Calculated properties

crystal	symmetry	case	method	coherence fraction κ_C/κ_L at 300 K (MLIP, BTE) [%]	4ph share of the total scattering rate of heat-carrying phonons at 300 K (phonon BTE with an ML potential) [%]	mean free path above which phonons carry half of the heat at 300 K (Boltzmann transport, machine-learned potential) [nm]	a-axis lattice thermal conductivity at 300 K (BTE, machine-learned potential) [W/(m K)]	b-axis lattice thermal conductivity at 300 K (machine-learned interatomic potential, phonon BTE) [W/(m K)]	MLIP-based BTE lattice thermal conductivity along c at 300 K [W/(m K)]
rhombohedral AlGe2P	R3m	temperature: 300	Boltzmann equation in PET-MAD, on a structure that the potential relaxed and DFT didn't	0.23	8.9	145.9	47.65	47.65	34.49
cubic MgFe2O4	Fd-3m	temperature: 300	Boltzmann equation in PET-OMat, on a structure that the potential relaxed and DFT didn't	3.41	2.9	95.6	19.60	19.60	19.60
cubic YOH	F-43m	temperature: 300	Boltzmann equation in PET-MAD, on a structure that the potential relaxed and DFT didn't	0.31	3.9	64.4	32.94	32.94	32.94
CaHg2Sb2	I41/amd	temperature: 300	Boltzmann equation in PET-MAD, on a structure that the potential relaxed and DFT didn't	27.00	28.5	2.3	0.52	0.52	0.29
tetragonal ZnGa2GeN4	P-42m	temperature: 300	Boltzmann equation in PET-MAD, on a structure that the potential relaxed and DFT didn't	0.13	3.5	281.1	92.81	92.81	95.19
orthorhombic TlBiCu4W2O12	P212121	temperature: 300	Boltzmann equation in PET-OMat, on a structure that the potential relaxed and DFT didn't	39.86	8.3	27.5	0.56	0.92	1.03
tetragonal Zn2AuInSn2Te8	P-4	temperature: 300	Boltzmann equation in PET-MAD, on a structure that the potential relaxed and DFT didn't	27.30	15.2	4.9	0.37	0.37	0.42
monoclinic LaVO4	P21/c	temperature: 300	Boltzmann equation in PET-MAD, on a structure that the potential relaxed and DFT didn't	21.73	6.6	6.9	1.99	1.84	2.24